| crystal | symmetry | functional | result |
|---|---|---|---|
| Na3AgNp2Te6 (sodium silver neptunium telluride) | C2/m | r2SCAN+rVV10 | electron density-of-states effective mass 12 mₑ; effective density of states in the conduction band at room temperature 1.1e+21 cm^-3; energy distance to the next-lowest conduction band with the same spin orientation 0.01 eV; hole mass 3.8 mₑ; m_dh* 8.3 mₑ; effective density of states in the valence band at room temperature 6e+20 cm^-3 |
| Na2TlSn2Cl7 | Imm2 | r2SCAN+rVV10 | electron density-of-states effective mass 1.2 mₑ; effective density of states in the conduction band at room temperature 3.3e+19 cm^-3; CB1–CB2 separation 0.14 eV; hole mass 0.42 mₑ; m_dh* 1.0 mₑ; effective density of states in the valence band at room temperature 2.6e+19 cm^-3 |
| PrHoH2Br4 | P-6m2 | r2SCAN+rVV10 | electron density-of-states effective mass 6.9 mₑ; effective density of states in the conduction band at room temperature 4.6e+20 cm^-3; CB1–CB2 separation 0.00 eV; hole mass 3.0 mₑ; m_dh* 3.5 mₑ; effective density of states in the valence band at room temperature 1.6e+20 cm^-3 |
| KHgP3O9 | P212121 | r2SCAN | electron density-of-states effective mass 0.87 mₑ; effective density of states in the conduction band at room temperature 2e+19 cm^-3; CB1–CB2 separation 0.19 eV; hole mass 9.4 mₑ; m_dh* 12 mₑ; effective density of states in the valence band at room temperature 1.1e+21 cm^-3 |
| Rb3Bi2Br3Cl6 | P321 | r2SCAN+rVV10 | electron density-of-states effective mass 2.7 mₑ; effective density of states in the conduction band at room temperature 1.1e+20 cm^-3; CB1–CB2 separation 0.00 eV; hole mass 1.3 mₑ; m_dh* 1.7 mₑ; effective density of states in the valence band at room temperature 5.7e+19 cm^-3 |
| Sr2PdPtO6 (strontium palladium platinum oxide) | R-3 | r2SCAN | electron density-of-states effective mass 9.3 mₑ; effective density of states in the conduction band at room temperature 7.1e+20 cm^-3; CB1–CB2 separation 0.02 eV; hole mass 2.5 mₑ; m_dh* 4.1 mₑ; effective density of states in the valence band at room temperature 2.1e+20 cm^-3 |
| Y3BeCrS7 (yttrium beryllium chromium sulfide) | P63 | r2SCAN | electron density-of-states effective mass 5.0 mₑ; effective density of states in the conduction band at room temperature 2.8e+20 cm^-3; energy distance to the next-lowest conduction band with the same spin orientation 0.00 eV; hole mass 1.0 mₑ; m_dh* 1.3 mₑ; effective density of states in the valence band at room temperature 3.6e+19 cm^-3 |
| Mg3Si2As4 | C2/c | r2SCAN | electron density-of-states effective mass 0.41 mₑ; effective density of states in the conduction band at room temperature 6.7e+18 cm^-3; CB1–CB2 separation 0.30 eV; hole mass 0.63 mₑ; m_dh* 2.3 mₑ; effective density of states in the valence band at room temperature 8.5e+19 cm^-3 |
| CoAs2Te2O10 | P-1 | r2SCAN+U | electron density-of-states effective mass 1.1 mₑ; effective density of states in the conduction band at room temperature 3e+19 cm^-3; energy distance to the next-lowest conduction band with the same spin orientation 0.01 eV; hole mass 12 mₑ; m_dh* 7.7 mₑ; effective density of states in the valence band at room temperature 5.4e+20 cm^-3 |
| Sr3Cu2Fe2O5Se2 | I4/mmm | r2SCAN | electron density-of-states effective mass 27 mₑ; effective density of states in the conduction band at room temperature 3.5e+21 cm^-3; energy distance to the next-lowest conduction band with the same spin orientation 0.00 eV; hole mass 1.0 mₑ; m_dh* 3.5 mₑ; effective density of states in the valence band at room temperature 1.7e+20 cm^-3 |
| Cu2MnAsO6 | P1 | r2SCAN+U | electron density-of-states effective mass 1.3 mₑ; effective density of states in the conduction band at room temperature 3.7e+19 cm^-3; energy distance to the next-lowest conduction band with the same spin orientation 0.37 eV; energy offset to the CBM of the other spin channel 0.36 eV; hole mass 4.0 mₑ; m_dh* 4.3 mₑ |
| Y2BeAlBO7 | P21 | r2SCAN | electron density-of-states effective mass 0.95 mₑ; effective density of states in the conduction band at room temperature 2.3e+19 cm^-3; CB1–CB2 separation 0.37 eV; hole mass 5.4 mₑ; m_dh* 8.4 mₑ; effective density of states in the valence band at room temperature 6.1e+20 cm^-3 |